Calculated properties

HfCl4 adsorbed on bare amorphous HfO2, coverage 0.84 per nm², intact by ωB97M-V//r2SCAN+rVV10 (remark: not checked against measurements; partly dissociated, with a bond stretched by over 18%; one small patch, and a learned potential made the glass; at best metastable, as a reacted form is lower in r2SCAN+rVV10) → E_ads (negative for stable adsorption) -3.96 eV
Si(OEt)4 adsorbed on Ge(100)-(2×1), with one Cl on each dimer atom, associative (non-dissociative) adsorption at 0.78 nm⁻² by RPBE-D3//r2SCAN+rVV10 (remark: not checked against measurements) → E_ads (negative for stable adsorption) -0.52 eV
adsorbed C6H6 on Ru(10-11) by r2SCAN+rVV10//rev-vdW-DF2 (remark: the same calculation in rev-vdW-DF2 missed its lab check) → adsorption energy (negative values indicate binding) -3.08 eV, formation energy referenced to gas-phase CH4 and H2 4.19 eV
H2O adsorbed on Si0.5Ge0.5(100)-(2×1), with one H on each dimer atom, coverage 0.82 per nm², intact by RPBE-D3//r2SCAN+rVV10 (remark: not checked against measurements; one random arrangement of the alloy) → E_ads (negative for stable adsorption) -0.20 eV